Formula & Symmetry & Case & Theory & Remark & Result \\
\hline
stibnite antimony sulfide & Pnma & Be at the Sb position (Be$_{\mathrm{Sb}}$), Wyckoff position 4c, coordinated by 6 S at an average distance of 2.84 Å & DD-RSH-CAM & this method missed its lab check & (+/-) thermodynamic transition level above the valence band edge 0.73 eV; (+/-) thermodynamic transition level below the conduction band edge 1.09 eV \\
a-InGaZnO$_{4}$ & - & reaction Ga-O + NH3 → Ga-NH2 + H-O of one molecule with one Ga-O bond, for the bond with the lowest-lying transition state identified & rev-vdW-DF2 on r2SCAN+rVV10 geometries & barely checked against measurements; a learned potential made the glass; probably about 0.2 eV too low, to judge by coupled cluster on molecules; the search is unsure in glasses with a metal; includes the molecule's move from another atom, where it may react more easily & barrier to reaction from the molecule's energetically most favourable state beside the bond 1.03 eV \\
MgZn3Se4 & P-43m & Zr on Zn's site, an ordered alloy & HSE06 & - & maximum stable charge state 2 e; minimum stable charge state 0.00 e \\
free-standing (001) slab of tetragonal (P42/nmc) Hf$_{0.5}$Zr$_{0.5}$O$_{2}$ with 6 cation layers & - & orientation referred to a 3.6 Å × 3.6 Å × 5.2 Å cell, cation planes alternately Hf and Zr, 2 surface O per 26 Å² on each face replaced with 2 F apiece & r2SCAN+rVV10 & not checked against measurements; it may have no barrier to the lower form; only metastable & surface relaxation of the metal-layer spacing d_1,2 compared with the bulk crystal (first layer outermost, mean of both surfaces) 7.1 %; surface relaxation of the metal-layer spacing d_2,3 compared with the bulk crystal (first layer outermost, mean of both surfaces) -1.8 %; surface relaxation of the metal-layer spacing d_3,4 compared with the bulk crystal (first layer outermost, mean of both surfaces) -1.7 % \\
amorphous mixed oxide of indium, gallium and zinc in the atomic proportions 1:1:2 & - & O atom (bonded to 1 In, 1 Ga and 1 Zn; 3.40 Å from the defect) at an O vacancy (charge +2; the missing O was bonded to 2 In, 1 Ga and 1 Zn; nearest metals In at 2.3 Å, Zn at 2.5 Å, Ga at 2.8 Å, In at 2.8 Å and Ga at 3.0 Å) & r²SCAN & such values missed their lab check; a learned potential made the glass & ¹⁷O quadrupolar coupling constant C_Q 5.81 MHz; EFG asymmetry parameter η 0.23 \\
Si(SiH$_{3}$)$_{3}$-H + F⁻ (aqueous Si-H cleavage, Si cluster model) & - & associative attack at 1 molar etchant, with 2 more water molecules included explicitly & ωB97M-V/SMD//B3LYP-D4 & this method missed its lab check & Gibbs energy of activation at 25 °C taken as the largest increase from the reactants or any preceding minimum 99.8 kJ mol⁻¹; per-bond log10 TST rate (rate in s⁻¹) for 1 M etchant at T = 25 °C -4.7; dilute-limit log k at 25 °C (k = second-order Eyring rate constant per bond in M⁻¹ s⁻¹) -4.7 \\
OH-terminated amorphous SiO$_{2}$ (4.1 OH nm⁻²) & - & etch step (*O)2SiF2 + H(g) → (*O)SiHF2 + *O• (H• breaking the Si-O back bond, from the Si side; once the site has reacted with 1 HF), cleaving the 1.61 Å bond of one Si at the site, initially bound to F (1.57, 1.58 Å) and O (1.60, 1.61 Å), 1.45 nm² slab cell & transition-state theory on HSE06-D3(BJ)//r2SCAN+rVV10 with a ωB97M-V cluster correction & r2SCAN+rVV10 missed its lab check on barriers; a lower path may exist; one patch of a glass that a learned potential made; one site of one small amorphous model; semilocal DFT tends to lower or remove radicals' barriers; the saddle may be that of another motion; the surface is metastable, as it has a lower form & log10 of the forward rate per vacant site (s⁻¹) from the gas at a reactant partial pressure of 1 Torr and 25 °C -44.6; log10 of the forward rate per vacant site (s⁻¹) from the gas at a reactant partial pressure of 1 Torr and 250 °C -23.3; log10 of the forward rate per vacant site (s⁻¹) from the gas at a reactant partial pressure of 1 Torr and 600 °C -12.0 \\
hydroxylated wurtzite ZnO(0001) (5.6 bridging OH/nm²) & - & surface O atom (bonded to H and 2 Zn; donating an H bond to O; 0.2 Å above the adsorbate-free surface's top heavy atom) beside the adsorbed product of the step OH* + HCOOH → O2CH* + H2O, surface coverage 0.92 nm⁻² & r2SCAN ΔSCF on r2SCAN+rVV10 geometries & the slab has an unscreened polarization field; the product may have lower forms & O 1s final-state shift vs. the substrate line 1.02 eV \\
amorphous mixed oxide of indium, gallium and zinc in the atomic proportions 1:2:1 & - & O atom (bonded to 2 Ga and 1 Zn; 2.85 Å from the defect) at interstitial H (charge -1; as H on metal; nearest metals Ga at 1.5 Å, Zn at 2.3 Å, Ga at 3.1 Å, Ga at 3.2 Å and Ga at 3.2 Å) & LAK on r2SCAN geometries & such values missed their lab check; a learned potential made the glass; usually not the lowest form at this charge & ¹⁷O quadrupolar coupling constant C_Q 4.94 MHz \\
wurtzite GaN & P63mc & Ca on Ga's site next to P on N's site, charge 0, spin 1/2, about C3v symmetry, nucleus: Ga with 4 N at 1.94 to 1.95 Å, 4.48 Å from the atom with the most spin, mean of 6 alike & HSE06 & the isotropic part lacks core polarization & ⁶⁹Ga isotropic hyperfine coupling -6.99 MHz; Ga-69 dipolar hyperfine constant A$_{dip}$ (A∥ = A$_{iso}$ + 2A_dip) 1.14 MHz \\
aqueous HO$_{2}$⁻ oxidizing the Si-Si bond of the silicon model cluster SiH$_{3}$-SiH$_{3}$ & - & stepwise oxidative pathway, 1 M etchant, 2 added explicit waters & DLPNO-CCSD(T)/CBS//B3LYP-D4 plus ωB97M-V/SMD solvation & this method missed its lab check & Gibbs energy of activation at 25 °C taken as the largest increase from the reactants or any preceding minimum 48.9 kJ mol⁻¹; per-bond log10 TST rate (rate in s⁻¹) for 1 M etchant at T = 25 °C 4.2 \\
zinc-blende ZnS & F$\bar{4}$3m & interstitial Cl atom (Cl$_{\mathrm{i}}$), in the lowest-energy configuration along its migration path & PBEsol & not checked against measurements & diagonal component of the isotropic elastic dipole tensor, P$_{11}$ = P$_{22}$ = P$_{33}$ (charge state -1, E$_{F}$ at VBM, positive for lattice expansion) 12.7 eV \\
α-In$_{2}$Se$_{3}$-structured In$_{2}$S$_{3}$ bilayer, face to face through the fourfold sides, AcBbA BcCaB → AcBbA CaAbC sliding & - & ε$_{xx}$ = ε$_{yy}$ = -2%, atomic planes listed from the bottom, A/B/C for anions and a/b/c for cations & r2SCAN+rVV10 & not checked against measurements; a layer's own planes slip at some shifts, so it may keep its form only by symmetry & in-plane lattice parameter a constrained to the monolayer value with the stated strain applied 3.790 Å; change in the potential step ΔV = V(vacuum above) − V(vacuum below) -17.3 mV; magnitude of ΔP_2D/2 on switching (out-of-plane dipole per unit area) 0.077 pC/m; binding energy per area between adjacent layers 15.51 meV/Å²; maximum interfacial shear stress between the sliding layers 329 MPa \\
trisilylamine adsorbed on chlorinated rutile TiO2(110), with 2.6 terminal Cl and 2.6 bridging Cl per nm² & - & coverage 0.87 per nm², reacted: split into Si2NH7 (unbound) and SiH2Cl (with Cl from the surface, on O), 1 Si-N and 1 Si-H bonds opened and 1 N-H bond formed & RPBE-D3//r2SCAN+rVV10 & not checked against measurements; electrons probably enter the slab's conduction band, so it's sensitive to the cell and method; depends on the slab's thickness; other products may be lower & reactive chemisorption energy, gas-phase reference (negative = exothermic) -1.99 eV \\
Fe/Rh(100), single adatom at a close-packed step & - & - & transition-state theory on RPBE with PBEsol's prefactor & the same calculation in r2SCAN+rVV10 missed its lab check on barriers & hop frequency per pathway for crossing the descending step at 25 °C 6.3e-07 s⁻¹; hop frequency per pathway for crossing the descending step at 100 °C 0.0037 s⁻¹; hop frequency per pathway for crossing the descending step at 250 °C 75 s⁻¹; hop frequency per pathway for crossing the descending step at 400 °C 18000 s⁻¹ \\
uncovered (111) face of CoSi$_{2}$ with a terminal silicon–cobalt–silicon trilayer & - & surface Si atom (bonded to 3 Co and 2 Si, and to Cl and Nb of the adsorbate; level with the adsorbate-free surface's top heavy atom; one of 2 alike) beside reacted NbCl5 (split into Cl3Nb (on Co and Si) and 2 × Cl (on Si)), surface coverage 0.91 nm⁻² & RPBE ΔSCF on r2SCAN+rVV10 geometries & its lab check passed, but had no case like this; other products may be lower & Si 2p3/2 core-level binding energy relative to E$_{F}$ (calibrated against one experimental peak) 99.67 eV; binding energy offset of the silicon 2p3/2 photoemission peak from the substrate's own peak 0.18 eV \\
SiGe (F-43m) with Mn on 6.25% of the Si sites (1.5×10²¹ cm⁻³) & - & ordered alloy, periodic array of neutral dopants, at the undoped r2SCAN lattice, no spin-orbit coupling & r²SCAN & not checked against measurements; its carriers are neither clearly free nor bound & energy of the L valley above the CBM (undoped) 0.421 eV \\
gaseous SiBr(OMe)3 & - & name: bromotrimethoxysilane & binary-encounter-Bethe (BEB) theory on G0W0 levels//ωB97X-D3(BJ) & not checked against measurements & total electron ionization cross section at 12 eV 0.400 Å²; total electron ionization cross section at 15 eV 2.40 Å²; total electron ionization cross section at 20 eV 6.69 Å²; total electron ionization cross section at 30 eV 13.3 Å²; total electron ionization cross section at 50 eV 19.1 Å²; total electron ionization cross section at 70 eV 20.6 Å² \\
unpassivated IrO$_{2}$(110) surface & - & etch step *Ir + *OH + HBr(g) → *Ir-Br + H2O(g) (HBr turning OH into H2O; once the site has reacted with 1 HBr), periodic surface cell, 1.20 nm² in area & rev-vdW-DF2//r2SCAN+rVV10 & not checked against measurements & overall reaction energy, separated reactants to separated products 0.45 eV; lowest reaction energy found among the sites, separated reactants to separated products -0.38 eV; energy of the adsorbed products relative to the separated reactants, before desorption -1.78 eV \\
an extra Ti atom in amorphous Si3N4 & - & mean over cells' lowest sites & HSE06 on r2SCAN geometries & not checked against measurements; a learned potential made the glass; the guest binds to a flaw of the glass in some cells; charge or spin leaves the guest in some cells; this method may prefer other sites & (3+/2+) thermodynamic transition level above the valence band edge 1.73 eV; (2+/+) thermodynamic transition level above the valence band edge 1.74 eV \\
the gas-phase oxidative addition NbHCp2 + SiH2Cl2 → NbH(SiH2Cl)Cp2Cl & - & - & collision-limit rate theory on ωB97M-V//ωB97X-D3(BJ) & this method missed its lab check on rates; no saddle was found, and the real rate may be far lower; needs a change of spin, so may be far slower; may be far slower at low pressure; an atom bridges the metal and another atom in the product & log10 of the upper-bound rate coefficient in cm³/(molecule·s) at the high-pressure limit (HPL) for the singlet route at 100 °C -9.6; log10 of the upper-bound rate coefficient in cm³/(molecule·s) at the high-pressure limit (HPL) for the singlet route at 200 °C -9.5; log10 of the upper-bound rate coefficient in cm³/(molecule·s) at the high-pressure limit (HPL) for the singlet route at 300 °C -9.5; log10 of the upper-bound rate coefficient in cm³/(molecule·s) at the high-pressure limit (HPL) for the singlet route at 400 °C -9.5 \\
added Ni atom in a-La$_{2}$O$_{3}$ & - & q = +1, E$_{F}$ = E$_{g}$/2 above the VBM, average of the lowest-energy sites of all cells & r²SCAN & not checked against measurements; a learned potential made the glass; the glass settled further in some cells & incorporation energy with respect to bulk Ni 0.48 eV; E$_{sol}$ (ref. free Ni atom) -4.11 eV \\
C on O's site near the interface of amorphous HfO2 on amorphous InGa3Zn2O8 & - & 6.8 Å into the amorphous InGa3Zn2O8 from interface 2 & TASK & one site in one model; the glass itself may hold the carrier; the defect moves or rebonds away from this site; includes a wider rearrangement of the stack; an unsure charge correction; the same calculation in HSE06 missed its lab check & E$_{t}$ − E$_{v}$ (+6/-2), a-InGa$_{3}$Zn$_{2}$O$_{8}$ 2.11 eV \\
orthorhombic antipolar Hf$_{0.5}$Zr$_{0.5}$O$_{2}$ (space group No. 61, Pbca) containing calcium on 3.12% and tantalum on 6.25% of its cation sites & - & zero external stress, random alloy modelled by one Zr$_{15}$Hf$_{14}$Ta$_{2}$CaO$_{64}$ SQS & PBEsol & not checked against measurements & relative energy with respect to the ferroelectric Pca2_1 phase -14.6 meV per formula unit \\
Mn at the Σ13(510)[001] symmetric tilt GB in bcc Mo & - & substituted for Mo, areal solute concentration 3.95 atoms/nm² & r²SCAN & - & nearest-neighbor Mn-Mo distance (shortest) 2.49 Å; nearest-neighbour Mn–Mn spacing (minimum) 3.15 Å; Mn solute Bader net charge -0.07 e; increase in normal expansion over the pure, solute-free grain boundary -0.17 Å \\
GaAs(110) passivated with one OH group on every outermost Ga and one H atom on every outermost As & - & band of the torsion of OH bonded to Ga (the 2nd highest in wavenumber of 3 such; one mode per cell) at the reacting site after the step O-H* + MoO2Cl2 → O-MoO2Cl* + HCl, computational cell 1.4 nm² in area & rev-vdW-DF2 & not checked against measurements; the product may have lower forms & infrared intensity per cell for polarization perpendicular to the surface 9.6 km/mol \\
H* on Ir(111) with 3.9 pre-adsorbed N* per nm² & - & slab area 1.03 × 10⁻¹⁴ cm² per cell & rev-vdW-DF2 & this method missed its lab check on clean surfaces & E$_{form}$ (ref. H$_{2}$(g)) -0.44 eV; change in adsorbate binding energy from the clean surface (positive = weakened, negative = strengthened) 0.06 eV \\
SiH$_{3}$CH$_{3}$* → SiH$_{2}$CH$_{3}$* + H* on Si-terminated C54-TiSi$_{2}$(111) (8.8 preadsorbed Si/nm²) & - & slab area 1.36 × 10⁻¹⁴ cm² per cell & r2SCAN+rVV10//rev-vdW-DF2 & not checked against measurements & Δ$_{r}$E for separately adsorbed species -0.79 eV \\
wurtzite GaN alloyed with In at 8.33% of the cation sites & - & ε = -1% (biaxial), (0001) film, Ga$_{44}$In$_{4}$N$_{48}$ SQS supercell, collective wurtzite-to-wurtzite inversion via the layered-hexagonal geometry & r2SCAN+rVV10 & not checked against measurements & polarisation switching barrier 620.3 meV per formula unit; ΔE(reversed − initial), same dopant site occupancy 0.0 meV per formula unit; P$_{sp}$ (half the switching charge along c) 135.5 μC/cm² \\
trigonal Pd$_{2}$Al$_{3}$ & P$\bar{3}$m1 & D5_13, shear on the (11$\bar{2}$0) plane in the [0001] direction, remaining stresses relaxed to zero & PBEsol & the same calculation in r2SCAN missed its lab check; the indices depend on the axes' setting, which may be turned 180° about c from the usual one & ideal shear strength (ISS) taken as the first peak in true stress 8.73 GPa \\
CH$_{3}$CH$_{2}$OH/Ru(0001) precovered with dmbd at a density of 1.3 nm⁻² & - & 1.59 nm² cell, dmbd: 2,3-dimethylbutadiene & rev-vdW-DF2 & this method missed its lab check on clean surfaces; the clean surface's cell may differ in width & change in adsorbate binding energy from the clean surface (positive = weakened, negative = strengthened) 0.09 eV \\
a shorted capacitor of tetragonal (P4mm) PbTiO3 (001) between Co-ended CoAl(001) electrodes & - & 16 cation planes thick, ending in TiO2 below and PbO above, CsCl-type CoAl strained to fit the film, abrupt single-domain model, polarized toward the top interface & PBEsol on r2SCAN+rVV10 geometries & not checked against measurements; carriers spilled into the film in r2SCAN+rVV10, so barriers and fields reflect a pinned band edge, not the interface & internal electric field along the film normal (positive along the polarization) -2.8 MV/cm \\